a collision-limit estimate on ωB97M(2)//PBE0-D3(BJ) run on gas-phase reaction Cu(OH) → Cu + OH (remark: not checked against measurements) finished: log10 of an upper bound on the high-pressure rate constant in s⁻¹ at 200 °C = -19.6, log10 of an upper bound on the high-pressure rate constant in s⁻¹ at 300 °C = -13.5, log10 of an upper bound on the high-pressure rate constant in s⁻¹ at 400 °C = -9.2
r2SCAN on HSE06 geometries run on wurtzite ZnO in P6_3mc, Ag on the Zn site (AgZn), charge 0, spin 1/2, about C3v symmetry, nucleus: O with 3 Zn at 2.00 Å and 1 Ag at 2.08 Å, 2.08 Å from the atom with the most spin finished: oxygen-17 quadrupole coupling constant (QCC) = -4.43 MHz, net spin within the atom's Voronoi cell = 0.271 electrons
PBEsol run on isolated Rh adatom on Rh(111) with 0.25 ML of Ir substituted into the surface layer (remark: not checked against measurements; the added element's arrangement is assumed) finished: adatom migration barrier for hopping in the most favourable direction = 0.431 eV
r2SCAN+rVV10 run on slab model of the monoclinic HfO2 (100) surface (P21/c, free-standing, 6 cation layers), relaxed in-plane lattice parameters, as-cut surface areas, clean surfaces (remark: this method missed its lab check) finished: cation layer 1–2 spacing change vs. bulk (layer 1 at surface, avg. of both sides) = -2.0 %, cation layer 2–3 spacing change vs. bulk (layer 1 at surface, avg. of both sides) = 0.3 %, cation layer 3–4 spacing change vs. bulk (layer 1 at surface, avg. of both sides) = 0.0 %
r2SCAN+rVV10 run on Hf(OiPr)4 adsorbed on bare Cu2O(111), associative (non-dissociative) adsorption at 0.81 nm⁻² finished: energy cost of deforming the surface to its adsorbed geometry = 1.13 eV, adsorbate distortion energy = 1.97 eV, interaction term of the adsorption energy, with adsorbate and surface in their deformed geometries = -7.00 eV, nonlocal dispersion contribution to the adsorption energy = -1.30 eV
ωB97M-V/C-PCM//B3LYP-D4 run on SiH2(OH)-SnH3 + CH3C(O)OOH reaction in water (Si-Sn bond oxidation, cluster model of SiGeSn), 3 extra explicit H2O, [etchant] = 1 M, multistep oxidation pathway (remark: this method missed its lab check) finished: ΔG‡ at 25 °C (maximum rise in G from the reactants or any prior minimum) = 85.1 kJ/mol, common logarithm of the transition-state theory (TST) rate per bond per second in 1 molar etchant at 25 °C = -2.1
transition-state theory on CCSD(T)//PBE0-D3(BJ) run on the gas-phase reaction Hf(NMe2)3(OEt) → Hf(NMe2)3(OH) + C2H4 (remark: not checked against measurements) finished: log10(k∞/s⁻¹) at 200 °C = -18.3, log10(k∞/s⁻¹) at 300 °C = -12.7, log10(k∞/s⁻¹) at 400 °C = -8.8
LAK ΔSCF on r2SCAN geometries run on TiN(001)/a-HfO2/TiN(001) stack with 5.2 extra O atoms per nm², Ti atom (bonded to 5 N at 1.94 to 2.12 Å; 4.1 Å from the defect's centre; 0.3 Å into the electrode from the electrode's outer plane) at H on O's site (2.6 Å into the amorphous HfO2 from the electrode's outer plane) in a stack (remark: atoms' shifts narrowly missed their lab check; one small model of the interface; the stack has a lower, rebuilt form; atoms move off their sites) finished: binding energy of the titanium 2p3/2 core level from the Fermi energy, calibrated using one experimental line = 455.24 eV, Ti 2p XPS peak shift on the binding-energy scale, measured from the mean position inside the defect-free electrode = 0.31 eV